Computed values

Pd5Sn [Cmme, No. 67] by PBEsol -> elastic Debye temperature 284.1 K